Crystal	Symmetry	Case	Functional	Result
SrTiO3	Pm	Ni substituting for Ti, 1 in 6	PBEsol	substitution energy E_sub 8.01 eV
monoclinic Mg4Ca2AsN3	Cm	-	PET-MAD-S 1.6 (machine-learned potential)	mean atomic volume 15.6 A^3/atom
In5GaN6	P3m1	neutral Ga interstitial, 36-atom cell	PBEsol	displacement d_max of the most displaced host atom 1.312 Å
orthorhombic Ti3HfN4Cl4	Cmm2	two-dimensional (2D) nanosheet, 2 layers	PBE+D3(BJ)	theoretical band gap E_g 0.51 eV
Bi4Sb2Te9	-	two-dimensional (2D) nanosheet	HSE06@PBE	theoretical band gap E_g 1.21 eV
θ-TaN	P-6m2	(11-20) facet, 8.8 Å film	PBEsol	surface energy per unit area 3.48 J/m2
tetragonal In2GaPAs2	I-4m2	(100) facet, 8.4 Å film	PBE	ionization potential (IP) 4.95 eV
monoclinic Tl3AsSeS2	Cm	-	r2SCAN	theoretical density 6.901 g/cm^3; mean nearest-neighbour distance 2.610 Å; cell parameter a 7.220 Å; c-axis lattice parameter 6.076 Å; conventional unit cell angle β 117.4 deg; mean Se NN distance 2.420 Å
TiZr	-	(100) film, about 8 Å thick ({11-20} on the underlying hexagonal axes), with Nb for the outermost Ti	LDA	workfunction 3.72 eV
triclinic ZrGeSi2N4O2	P1	-	SevenNet-0 (machine-learned potential)	bulk modulus B_0 95 GPa
TaMoS2Se2	P-6m2	neutral Mo vacancy, 24-atom cell	LDA	electronic density of states near the Fermi level (within about 0.4 eV) 0.667 states/eV per atom
tetragonal LaVO4	I41/amd	(110) surface, 7.9 Å film	r2SCAN	ionization potential (IP) 7.39 eV